First-principles data

[r²SCAN] ZrIrGe [Pnma], 193Ir Mössbauer spectrum: Ir IS vs. Ir metal = -0.20 mm/s
[r²SCAN+rVV10] PH4At [P4/nmm]: formation energy = -0.1 eV/atom
[r²SCAN shifted to the HSE06 gap + SOC] Tl3ThCl7 [Cm]: energy at which direct absorption first reaches 1 per micrometre = 4.64 eV, calculated absorption edge offset above Eg = 0.12 eV, energy at which direct absorption first reaches 10 per micrometre = 4.83 eV, direct absorption coefficient at 589 nm = 0.00 per μm, ideal solar conversion efficiency of a 0.5 micron thick PV cell without phonon-assisted absorption = 0.0 %
[r²SCAN+U] BaFeCr2O8 [P-1]: average electron effective mass = 16.00 m_0
[r²SCAN+U] CsNpI4 [C2/c]: energy separation between the spin-up and spin-down valence band maxima = 0.48 eV, spin splitting between the conduction band edges = 0.80 eV
[r²SCAN] Y2CoIr [Fm-3m]: ε′(633 nm) = 0.22, imaginary part of the dielectric function at 633 nm = 25
[r²SCAN+rVV10] C10H8Cl2CuN2 [P-1]: hole effective density of states (Nv) at room temperature = 2e+20 cm^-3, energy offset ΔE to the next same-spin valence band = 0.01 eV, energy offset to the valence-band maximum of the other spin channel = 0.26 eV
[r²SCAN] CoRh6Ga5 [Immm]: product of resistivity and electron mean free path along the least favourable axis = 27.1 ×10⁻¹⁶ Ω m², spin polarization P of the electric current = 46 %
[HSE] AgInSiSe4 [I-4]: calculated bandgap = 2.3 eV
[r²SCAN shifted to the HSE06 gap] Sr2CaMoO6 [Pmmn]: zero-frequency electronic refractive index = 2.08, ε∞ = 4.33, n(589 nm) = 2.16, birefringence in the long-wavelength limit = 0.029, 589 nm birefringence = 0.037, νd = 18
[r²SCAN] Sr2SiS4 [P21/m]: calculated direct band gap deformation potential ∂Eg,dir/∂ln V = 2.62 eV, bulk modulus (K) = 38.0 GPa
[r²SCAN+rVV10] AgSn2Sb2 [C2/m]: 4d-projected local density of states at the Fermi level per eV per silver atom = 0.087, 5s-projected local density of states at the Fermi level per eV per tin atom = 0.068, 5p-projected local density of states at the Fermi level per eV per tin atom = 0.23, 5s-projected local density of states at the Fermi level per eV per antimony atom = 0.051, 5p-projected local density of states at the Fermi level per eV per antimony atom = 0.40